compound  symmetry  system  method  remark  result
5-atom Sb cluster on the bare m-HfO2(-111) surface  -  no reaction with the surface  rev-vdW-DF2  the same calculation in r2SCAN+rVV10 missed its lab check  energy of the heaped or upright form less the flat-lying form -0.13 eV
amorphous indium zinc oxide with an atomic In:Zn ratio of 1:1  -  In atom (neighbours O at 2.11, 2.14, 2.18, 2.23 and 2.32 Å; nearest metal Zn at 3.03 Å; 4.65 Å from the defect) at an O vacancy (charge +1; the missing O was bonded to 2 In and 1 Zn; nearest metals In at 1.9 Å, In at 2.0 Å, Zn at 2.1 Å, Zn at 3.4 Å and Zn at 3.4 Å)  HSE06 on r²SCAN geometries  not checked against measurements; a learned potential made the glass; it may ionize in a larger cell; this method's Ga and In couplings were 30 to 70% too small in two measured radicals; the isotropic part lacks core polarization; this form is never the stable one in HSE06  A_iso(¹¹⁵In) 157 MHz; principal ¹¹⁵In hyperfine coupling constant of least magnitude 154 MHz; intermediate-magnitude principal value of the ¹¹⁵In hyperfine tensor 154 MHz; ¹¹⁵In A-tensor principal value (largest by absolute value) 164 MHz
O vacancy near the amorphous Al2O3/amorphous InGaZnO4 interface  -  a-InGaZnO4 side, 1.5 Å from interface 1, local coordination 1 Ga + 2 In  TASK  one site in one model; shallow levels aren't counted; a nearby site is lower; a lower state of another sort isn't counted; the carrier is trapped on other atoms nearby; a lower structure may be missing  equilibrium charge state for EF = E_VBM of a-InGaZnO4 2 e; charge state of lowest formation energy at the conduction band minimum of amorphous InGaZnO4 0.00 e
Mo(N(CH3)2)3 adsorbed on Mo(110)  -  -  RPBE//rev-vdW-DF2  the same calculation in rev-vdW-DF2 missed its lab check  formation energy (reference phases: Mo(s), CH4(g), NH3(g), H2(g)) 6.55 eV
GaN  #186  ordered substitutional alloy with In occupying 1/2 of the Ga sites, wurtzite, charge-neutral GaInN2 supercell, space group P3m1, In occupying entire (0001) planes, uniaxial tension along [0001], other stress components relaxed  DFT (r2SCAN)  -  elastic strain energy per atom under a tensile strain of 1% 1.1 meV/atom; elastic strain energy per atom under a tensile strain of 2.5% 7.0 meV/atom; elastic strain energy per atom under a tensile strain of 5% 28.1 meV/atom; elastic strain energy per atom under a tensile strain of 7.5% 62.3 meV/atom; elastic strain energy per atom under a tensile strain of 10% 108.0 meV/atom; elastic strain energy per atom under a tensile strain of 12.5% 162.5 meV/atom
amorphous In-Ga-Zn oxide (In:Ga:Zn = 1:3:2)  -  Zn atom (bonded to 4 O; 3.87 Å from the defect) at an O vacancy holding one H (charge +1; as H on metal; the missing O was bonded to 1 In and 2 Ga; nearest metals Ga at 1.9 Å, Ga at 1.9 Å, In at 2.7 Å, Zn at 3.4 Å and In at 3.5 Å)  DFT (r2SCAN)  not checked against measurements; a learned potential made the glass; without the cell's charged background, about 0.2 eV higher per unit of positive charge; with the core hole its sign may differ  initial-state Zn 1s core-level shift (CLS) from the mean Zn binding energy in the defect-free film 0.06 eV; initial-state Zn 1s core-level binding energy shift relative to the same atom in the defect-free structure 0.12 eV
rutile GeO2  -  oxygen-site nitrogen (N_O), charge +2, spin 1/2, about C1 symmetry, nucleus: O with 3 Ge at 1.86 to 1.90 Å, 2.49 Å from the atom with the most spin  DD-PBE0 on HSE06 geometries  this charge is never the stable one  ¹⁷O isotropic hyperfine coupling constant -1.73 MHz; uniaxial hyperfine constant b of the oxygen-17 nucleus (A∥ = a + 2b) -2.46 MHz; CQ(¹⁷O) 7.82 MHz; site spin magnetisation (Voronoi-cell integration) 0.010 electrons
YSi  #63  chlorine interstitial (Cl_i)  DFT (r2SCAN)  not checked against measurements  formation energy relative to the most stable Cl site in the extreme Y-rich limit, where a native defect has zero formation energy 2.90 eV; formation energy relative to the most stable Cl site in the extreme Si-rich limit, where a native defect has zero formation energy 0.58 eV; formation energy relative to the most stable Cl site, at the midpoint of the chemical potential range 1.15 eV